According to r²SCAN, an O atom (bonded to 3 Ga; to 2 Ga without the defect; 3.64 Å from the defect) at interstitial H (charge -1; as a hydroxyl; nearest metals Ga at 2.5 Å, Ga at 2.6 Å, Zn at 2.6 Å, Ga at 2.8 Å and Zn at 2.9 Å) in amorphous InGaZnO₄ generated with a cooling rate of 270 K/ps (remark: such values missed their lab check; a learned potential made the glass; it may ionize in a larger cell; metals trap two of the electrons, and in HSE06 such forms are almost never as stable as charge +1) has a ¹⁷O quadrupolar coupling constant C_Q of 5.21 MHz and an asymmetry parameter of the nuclear quadrupole interaction of 0.24.